Q: What does r2SCAN meta-GGA give for V-phase Nb4Ni4Si7?
A: The formation energy is -0.7 eV per atom.

Q: What does r2SCAN meta-GGA give for orthorhombic inverse perovskite Ca3SiO (Pnma, orthorhombic)?
A: The formation energy is -1.6 eV per atom.

Task: estimate the r2SCAN+rVV10 result for Sn5S6 (C2/m, monoclinic).
Answer: formation energy -0.4 eV per atom

Task: estimate the r2SCAN meta-GGA result for CaSc4O6 (C2/m, monoclinic).
Answer: formation energy -3.4 eV per atom

Q: What does r2SCAN meta-GGA give for Hf2NbAl (P4/mmm)?
A: The formation energy is -0.2 eV per atom.

Task: estimate the HSE06+D3 result for Na2PtS2 (Cmc21, orthorhombic).
Answer: formation energy -1.0 eV per atom

Task: estimate the r2SCAN meta-GGA result for La3SbN2 (Cmcm, orthorhombic).
Answer: formation energy -1.5 eV per atom

Q: What does r2SCAN+rVV10 give for Sc5SbTe4 (I4/m)?
A: The formation energy is -1.3 eV per atom.

Task: estimate the r2SCAN+rVV10 result for Ba5CdZn2 (I4/mcm, tetragonal).
Answer: formation energy -0.2 eV per atom

Task: estimate the HSE06 hybrid DFT result for Tm2O2S (P-3m1).
Answer: formation energy -3.4 eV per atom

Task: estimate the r2SCAN meta-GGA result for cesium magnesium phosphate (CsMgPO4) (Pnma, orthorhombic).
Answer: formation energy -2.7 eV per atom

Q: What does r2SCAN meta-GGA give for Ag2MgGeS4 (Pc, monoclinic)?
A: The formation energy is -0.7 eV per atom.

Q: What does rev-vdW-DF2 give for LuBiTe3 (R3m, rhombohedral)?
A: The formation energy is -0.7 eV per atom.

Task: estimate the r2SCAN+rVV10 result for Sc2GeO5 (C2/c, monoclinic).
Answer: formation energy -3.1 eV per atom

Task: estimate the HSE06 hybrid DFT result for La3Au3Bi4 (I-43d, cubic).
Answer: formation energy -1.0 eV per atom

Task: estimate the r2SCAN meta-GGA result for Sc5NbN4 (C2/m, monoclinic).
Answer: formation energy -1.6 eV per atom